* monoclinic Al3 In1 Sr2 in Cm, (001)-oriented surface: BEEF-vdW, on RPBE's structures ΔE_ads of N* (DFT, BEEF-vdW) -1.24 eV